Simulation summary

Calculations on LiZrRhPb (F-43m) with DFT-PBEsol (remark: without LO-TO splitting) yield an ω_max(Γ) of 370 cm⁻¹.
With DFT-PBEsol, we obtain for Ta8MnMo (P-1) (at 2.5 GPa) (remark: without LO-TO splitting) an ω_max(Γ) of 236 cm⁻¹.
Calculations on CaAg3Ga2 (Cmmm) (under biaxial strain of -2% in the (001) plane) with hybrid DFT (HSE06) (remark: without LO-TO splitting) yield an ω_max(Γ) of 239 cm⁻¹.
With DFT (r2SCAN), we obtain for AgPb2Br5 (C2/c) (external pressure of 2 GPa) (remark: without LO-TO splitting) an ω_max(Γ) of 147 cm⁻¹.